Q: What does CCSD(T)//PBE0-D3(BJ) give for the gas-phase reaction Hf(OMe)4 → Hf(OMe)3 + OMe (remark: not checked against measurements)?
A: The bond dissociation enthalpy at 298 K is 495.5 kJ/mol.